First-principles data

| formula | system | functional | remark | result |
|---|---|---|---|---|
| the aqueous equilibrium [Mn(C3H4N2)(H2O)5]²⁺ + C3H4N2 ⇌ [Mn(C3H4N2)2(H2O)4]²⁺ + H2O | ligand, in any protonation state: pyrazole | ωB97M-V/SMD//B3LYP-D4 with 12 explicit outer waters | this method missed its lab check; the method's mean absolute error on like measurements is 2.5 log units | log10 of the binding constant at 25 °C 0.3; standard Gibbs energy of reaction at 25 °C -1.5 kJ/mol |
| the aqueous equilibrium [Ir(H2O)6]³⁺ + C3H3N2⁻ ⇌ [Ir(C3H4N2)(OH)(H2O)4]²⁺ + H2O | ligand, in any protonation state: pyrazole | ωB97M-V/SMD//B3LYP-D4 with 12 explicit outer waters | this method missed its lab check; the method's mean absolute error on like measurements is 2.5 log units; a structure keeps a stray imaginary mode | log10 of the binding constant at 25 °C 21.0; standard Gibbs energy of reaction at 25 °C -120.1 kJ/mol |
| [Cu(H₂O)₄]⁺(aq) + C₅H₁₀NO₂S⁻(aq) ⇌ [Cu(C₅H₁₀NO₂S)(H₂O)₂](aq) + 2 H₂O | ligand, in any protonation state: L-methioninate | ωB97M-V/C-PCM//B3LYP-D4 with no outer waters | the same calculation in ωB97M-V/SMD missed its lab check | log10 of the binding constant at 25 °C 15.0 |
| the aqueous equilibrium [Ti(H2O)6]³⁺ + NH2OH ⇌ [Ti(NH2OH)(H2O)5]³⁺ + H2O | ligand, in any protonation state: hydroxylamine | ωB97M-V/C-PCM//B3LYP-D4 with no outer waters | the same calculation in ωB97M-V/SMD missed its lab check | log10 of the binding constant at 25 °C 8.2 |
| aqueous equilibrium [Ce(H2O)9]⁴⁺ + C5H7O2⁻ ⇌ [Ce(C5H7O2)(H2O)6]³⁺ + 3 H2O | ligand, in any protonation state: acetylacetonate | PBE0-D3(BJ)/SMD//B3LYP-D4 with 12 explicit outer waters | the same calculation in ωB97M-V/SMD missed its lab check; the method's mean absolute error on like measurements is 3.3 log units | log10 of the binding constant at 25 °C 18.6 |
| the aqueous equilibrium [Cu(NH2OH)2(H2O)]⁺ + NH2OH ⇌ [Cu(NH2OH)3]⁺ + H2O | ligand, in any protonation state: hydroxylamine | DLPNO-CCSD(T)/CBS//B3LYP-D4 plus ωB97M-V/SMD solvation with no outer waters | the same calculation in ωB97M-V/SMD missed its lab check; the method's mean absolute error on like measurements is 9.5 log units | log10 of the binding constant at 25 °C -0.1 |
| aqueous-phase conversion of [Fe(H₂O)₆]³⁺ to [Fe(C₄H₂O₄)(H₂O)₄]⁺ by uptake of C₄H₂O₄²⁻ and loss of 2 H₂O | ligand, in any protonation state: maleate | r2SCAN-D4/SMD//B3LYP-D4 with 12 explicit outer waters | the same calculation in ωB97M-V/SMD missed its lab check; the method's mean absolute error on like measurements is 2.9 log units | log10 of the binding constant at 25 °C 9.2 |
| displacement of 2 H₂O from [Co(H₂O)₆]²⁺(aq) by C₁₀H₈N₂(aq) to form [Co(C₁₀H₈N₂)(H₂O)₄]²⁺(aq) | ligand, in any protonation state: 2,2′-bipyridine | PBE0-D3(BJ)/SMD//B3LYP-D4 with 12 explicit outer waters | the same calculation in ωB97M-V/SMD missed its lab check; the method's mean absolute error on like measurements is 3.3 log units | log10 of the binding constant at 25 °C 12.6 |
| reaction [Au(C₂O₄)(H₂O)₂]⁺ + C₂O₄²⁻ ⇌ [Au(C₂O₄)₂]⁻ + 2 H₂O in aqueous solution | ligand, in any protonation state: oxalate | PBE0-D3(BJ)/SMD//B3LYP-D4 with 12 explicit outer waters | the same calculation in ωB97M-V/SMD missed its lab check; the method's mean absolute error on like measurements is 3.3 log units | log10 of the binding constant at 25 °C 6.2 |
| the aqueous equilibrium [Sn(NH2OH)(H2O)4]²⁺ + NH2OH ⇌ [Sn(NH2OH)2(H2O)2]²⁺ + 2 H2O | ligand, in any protonation state: hydroxylamine | r2SCAN-D4/SMD//B3LYP-D4 with 12 explicit outer waters | the same calculation in ωB97M-V/SMD missed its lab check; the method's mean absolute error on like measurements is 2.9 log units | log10 of the binding constant at 25 °C 5.7 |
| substitution equilibrium [Bi(H₂O)₈]³⁺ + Br⁻ ⇄ [BiBr(H₂O)₇]²⁺ + H₂O in aqueous medium | - | PBE0-D3(BJ)/SMD//B3LYP-D4 with 12 explicit outer waters | the same calculation in ωB97M-V/SMD missed its lab check; the method's mean absolute error on like measurements is 3.3 log units | log10 of the binding constant at 25 °C 0.4 |
| the aqueous equilibrium [Ru(C2H7NO)(H2O)4]²⁺ + C2H7NO ⇌ [Ru(C2H7NO)2(H2O)2]²⁺ + 2 H2O | ligand, in any protonation state: ethanolamine | ωB97M-V/SMD//B3LYP-D4 with no outer waters | this method missed its lab check; the method's mean absolute error on like measurements is 9.3 log units | log10 of the binding constant at 25 °C 11.4; standard Gibbs energy of reaction at 25 °C -65.3 kJ/mol |
| [Rh(NH₃)(H₂O)₅]³⁺(aq) + NH₃(aq) ⇌ [Rh(NH₃)₂(H₂O)₄]³⁺(aq) + H₂O | - | ωB97M-V/SMD//B3LYP-D4 with 12 explicit outer waters plus a DLPNO-CCSD(T) correction found without them | the same calculation in ωB97M-V/SMD missed its lab check; the method's mean absolute error on like measurements is 2.3 log units | log10 of the binding constant at 25 °C 11.0 |
| aqueous-phase conversion of [In(H₂O)₆]³⁺ to [In(C₅H₈NO₂)(H₂O)₄]²⁺ by uptake of C₅H₈NO₂⁻ and loss of 2 H₂O | ligand, in any protonation state: L-prolinate | r2SCAN-D4/SMD//B3LYP-D4 with no outer waters | the same calculation in ωB97M-V/SMD missed its lab check; the method's mean absolute error on like measurements is 10.1 log units | log10 of the binding constant at 25 °C 19.0 |
| aqueous-phase conversion of [Ti(H₂O)₆]³⁺ to [Ti(C₃H₂O₄)(H₂O)₄]⁺ by uptake of C₃H₂O₄²⁻ and loss of 2 H₂O | ligand, in any protonation state: malonate | LC-ωPBE-D3(BJ)/SMD//B3LYP-D4 with no outer waters | the same calculation in ωB97M-V/SMD missed its lab check; the method's mean absolute error on like measurements is 10.4 log units | log10 of the binding constant at 25 °C 25.0 |
| aqueous complex formation ([Co(H₂O)₆]^2+ + C₆H₁₂NO₄^- = [Co(C₆H₁₂NO₄)(H₂O)₂]^+ + 4 H₂O) | ligand, in any protonation state: bicinate | LC-ωPBE-D3(BJ)/SMD//B3LYP-D4 with no outer waters | the same calculation in ωB97M-V/SMD missed its lab check; the method's mean absolute error on like measurements is 10.4 log units | log10 of the binding constant at 25 °C 20.1 |